First-principles data

formula; case; functional; remark; result
2×1-reconstructed Si(001), otherwise H-terminated; reaction SiHCl3(g) → SiCl3* + H* (dissociative adsorption) at the two atoms of one dimer (bare Si and bare Si), surface supercell of 2.36 nm²; transition-state theory on HSE06-D3(BJ)//r²SCAN+rVV10 with a ωB97M-V cluster correction; r2SCAN+rVV10 missed its lab check on barriers; "log10 of the surface reaction rate constant in s⁻¹, starting from the adsorbed state, at 800 °C 9.9; log10 of the surface reaction rate constant in s⁻¹, starting from the adsorbed state, at 1000 °C 10.2"
Ge(001)-(2×1) with no spectator adsorbates around the reaction site; "reaction PH2* → PH* + H* (decomposition of an adsorbed fragment; the group's H moves to a surface Ge atom that is bonded to its site, and its P atom bonds to a surface Ge atom that is bonded to its site) at neighbouring atoms of two dimers in one row (Ge-PH2 and Ge-H), surface supercell of 2.56 nm²"; transition-state theory on rev-vdW-DF2//r²SCAN+rVV10; r2SCAN+rVV10 missed its lab check on barriers; "log10[k(300 °C)/s⁻¹] 6.0; log10[k(400 °C)/s⁻¹] 6.9; log10[k(500 °C)/s⁻¹] 7.6"
a-SiO2 with 4.1 OH/nm²; "reaction O-SiHMe2* + H2O → O-SiMe2(OH)* + H2 (co-reactant's ligand exchange; following O-H* + SiH2Me2 → O-SiHMe2* + H2; the grafted Si is bonded to one O of the surface), surface supercell of 1.45 nm²"; transition-state theory on ωB97M-V//r²SCAN+rVV10 with a CCSD(T) cluster correction; "r2SCAN+rVV10 missed its lab check on barriers; one patch of a glass that a learned potential made"; "log10 of the surface reaction rate constant in s⁻¹, starting from the adsorbed state, at 300 °C -2.1; log10 of the surface reaction rate constant in s⁻¹, starting from the adsorbed state, at 400 °C -0.3"
otherwise clean Si(001)-2×1, with its top three layers of Ge; reaction Cl* + H* → HCl(g) (recombinative desorption) at neighbouring atoms of two dimers in one row (Ge-Cl and Ge-H), surface supercell of 2.36 nm²; transition-state theory on RPBE//r²SCAN+rVV10; "r2SCAN+rVV10 missed its lab check on barriers; a state with two lone dangling bonds may have a lower, spin-polarized form; the products lie above the transition state"; "log10[k(400 °C)/s⁻¹] 5.2; log10[k(600 °C)/s⁻¹] 6.9; log10[k(800 °C)/s⁻¹] 8.0; log10[k(1000 °C)/s⁻¹] 8.8"
unpassivated Ir(111) surface; "reaction NMe2* + H* → HNMe2 (ligand's removal by adsorbed hydrogen; following HNMe2 → NMe2* + H*), surface supercell of 1.02 nm²"; transition-state theory on r²SCAN+rVV10; "not checked against measurements; the products lie above the transition state"; "log10[k(100 °C)/s⁻¹] 3.4; log10[k(200 °C)/s⁻¹] 5.5; log10[k(300 °C)/s⁻¹] 6.9; log10[k(400 °C)/s⁻¹] 7.9"
Cl-covered W(110) (5.3 Cl atoms per nm² on the terrace); etch step *WOCl3 + *Cl → WOCl4(g) (the W is an adatom, and takes Cl from the terrace), cell area 1.13 nm²; transition-state theory on r²SCAN+rVV10; "not checked against measurements; the products lie above the transition state"; "lg(k/s⁻¹) for passage over the barrier at 25 °C -0.3; lg(k/s⁻¹) for passage over the barrier at 250 °C 5.3; lg(k/s⁻¹) for passage over the barrier at 600 °C 8.2"
a-InGaZnO4 with 6.9 OH/nm²; "reaction O-Zr(NMe2)3* + H2O → O-Zr(NMe2)2(OH)* + HNMe2 (co-reactant's ligand exchange; following O-H* + Zr(NMe2)4 → O-Zr(NMe2)3* + HNMe2; the grafted Zr is bonded to one O and one OH of the surface), surface supercell of 1.16 nm²"; transition-state theory on HSE06-D3(BJ)//r²SCAN+rVV10; "r2SCAN+rVV10 missed its lab check on barriers; a higher saddle may lie on the way; a lower path may exist; one patch of a glass that a learned potential made"; log10 of the surface reaction rate constant in s⁻¹, starting from the adsorbed state, at 400 °C 7.4
clean InP(001) with the (2×4) mixed-dimer reconstruction; "reaction AsH2C(CH3)3(g) → AsHC(CH3)3* + H* (dissociative adsorption; AsHC(CH3)3 goes to the In atom and H to the P atom) at the two atoms of one dimer (bare In and bare P), surface supercell of 2.77 nm²"; transition-state theory on ωB97M-V//r²SCAN+rVV10; r2SCAN+rVV10 missed its lab check on barriers; "log10 of the surface reaction rate constant in s⁻¹, starting from the adsorbed state, at 400 °C 3.1; log10 of the surface reaction rate constant in s⁻¹, starting from the adsorbed state, at 550 °C 4.8; log10 of the surface reaction rate constant in s⁻¹, starting from the adsorbed state, at 700 °C 6.1"
H-covered Ge(001)-2×1, with one Ga atom as the first atom's partner in its dimer; reaction H* + H* → H2(g) (recombinative desorption) at neighbouring atoms of two dimers in one row (Ge-H and Ge-H), no H on Ga, 2.56 nm² cell; transition-state theory on HSE06-D3(BJ)//r²SCAN+rVV10; r2SCAN+rVV10 missed its lab check on barriers; "log10[k(300 °C)/s⁻¹] -1.3; log10[k(400 °C)/s⁻¹] 0.9; log10[k(500 °C)/s⁻¹] 2.5"
unpassivated Cu(111) surface; reaction MoCl5 → MoCl4* + Cl* (dissociative adsorption), surface supercell of 0.88 nm²; transition-state theory on RPBE//r²SCAN+rVV10; r2SCAN+rVV10 missed its lab check on barriers; "log10 of the surface reaction rate constant in s⁻¹, starting from the adsorbed state, at 100 °C 10.0; log10 of the surface reaction rate constant in s⁻¹, starting from the adsorbed state, at 200 °C 10.6; log10 of the surface reaction rate constant in s⁻¹, starting from the adsorbed state, at 300 °C 11.0; log10 of the surface reaction rate constant in s⁻¹, starting from the adsorbed state, at 400 °C 11.2"
β-phase Si3N4(0001) with surface group densities of 6.0 nm⁻² (NH2) and 6.0 nm⁻² (NH); "reaction N-Hf(C5H5)(NMe2)2* + NH3 + NH3 → N-Hf(C5H5)(NH2)(NMe2)* + HNMe2 + NH3 (co-reactant's ligand exchange; following N-H* + HfCp(NMe2)3 → N-Hf(C5H5)(NMe2)2* + HNMe2; the grafted Hf is bonded to one NH of the surface), surface supercell of 1.50 nm²"; transition-state theory on r²SCAN+rVV10; this method missed its lab check on barriers; "log10 of the surface reaction rate constant in s⁻¹, starting from the adsorbed state, at 100 °C 0.3; log10 of the surface reaction rate constant in s⁻¹, starting from the adsorbed state, at 200 °C 2.4; log10 of the surface reaction rate constant in s⁻¹, starting from the adsorbed state, at 300 °C 3.8; log10 of the surface reaction rate constant in s⁻¹, starting from the adsorbed state, at 400 °C 4.8"
F-covered Rh(111) (4.0 F atoms per nm² on the terrace); etch step *RhF3 + *F → RhF4(g) (the Rh is an adatom, and takes F from the terrace), cell area 0.99 nm²; transition-state theory on rev-vdW-DF2//r²SCAN+rVV10; "not checked against measurements; a higher saddle may lie on the way; its electronic state is in doubt; r2SCAN+rVV10's magnetism here may be an artefact; the products lie above the transition state"; "lg(k/s⁻¹) for passage over the barrier at 25 °C 6.1; lg(k/s⁻¹) for passage over the barrier at 250 °C 8.9; lg(k/s⁻¹) for passage over the barrier at 600 °C 10.4"
clean GaN(0001) with N adatoms, strained by +3.0% in its plane; reaction 2 N (adatoms) → N2(g) (desorption of a group V dimer) at two adatoms in neighbouring hollows (bare N and bare N), not counting the cost of moving one adatom there from the 2×2 pattern, 1.11 nm² cell; transition-state theory on r²SCAN+rVV10; "not checked against measurements; a spin crossing wasn't calculated; the surface rearranged as it relaxed"; "log10[k(700 °C)/s⁻¹] -1.3; log10[k(900 °C)/s⁻¹] 1.3; log10[k(1100 °C)/s⁻¹] 3.1"
hydroxylated wurtzite ZnO(0001), with 5.6 bridging OH per nm²; etch step *Zn + *OH + HF(g) → *Zn-F + H2O(g) (HF turning OH into H2O), 1.08 nm² cell; transition-state theory on RPBE//r²SCAN+rVV10; "not checked against measurements; a higher saddle may lie on the way; the polar slab has an unscreened field; the products lie above the transition state; the saddle covers only a later part of the step"; "log k (k in s⁻¹) for barrier crossing from the initial state at 25 °C 9.1; log k (k in s⁻¹) for barrier crossing from the initial state at 250 °C 10.8; log k (k in s⁻¹) for barrier crossing from the initial state at 600 °C 11.7"
clean strained-Si (001) surface (2×1, −1.5% in-plane strain); reaction In (adatom) + Si (top layer) → In (top layer) + Si (adatom) (an adatom's exchange into the top layer), surface supercell of 2.29 nm²; transition-state theory on rev-vdW-DF2//r²SCAN+rVV10; not checked against measurements; "log10[k(400 °C)/s⁻¹] -0.1; log10[k(600 °C)/s⁻¹] 2.8; log10[k(800 °C)/s⁻¹] 4.6; log10[k(1000 °C)/s⁻¹] 5.9"
otherwise H-covered 4H-SiC(0001); "reaction C2H5* → H* + C2H4(g) (β-hydride elimination; the group's β H atom goes to the Si atom that bore the alkyl) at two neighbouring top atoms (Si-C2H5 and Si-H), 0.98 nm² cell"; transition-state theory on ωB97M-V//r²SCAN+rVV10; not checked against measurements; "log10[k(1100 °C)/s⁻¹] -0.9; log10[k(1350 °C)/s⁻¹] 1.3; log10[k(1600 °C)/s⁻¹] 2.9"
clean (001) surface of germanium with 2×1 periodicity; reaction Al (adatom) + Ge (top layer) → Al (top layer) + Ge (adatom) (an adatom's exchange into the top layer), surface supercell of 2.56 nm²; transition-state theory on rev-vdW-DF2//r²SCAN+rVV10; not checked against measurements; "log10[k(300 °C)/s⁻¹] 8.9; log10[k(400 °C)/s⁻¹] 9.5; log10[k(500 °C)/s⁻¹] 9.9"
clean Si(001)-(2×1) with one top-layer Sb neighbour that is not bonded to the reaction site, at the nearest like site; reaction SiH4(g) → SiH3* + H* (dissociative adsorption) at the two atoms of one dimer (bare Si and bare Si), surface supercell of 2.36 nm²; transition-state theory on r²SCAN+rVV10; this method missed its lab check on barriers; "log10 of the surface reaction rate constant in s⁻¹, starting from the adsorbed state, at 800 °C 11.0; log10 of the surface reaction rate constant in s⁻¹, starting from the adsorbed state, at 1000 °C 11.1"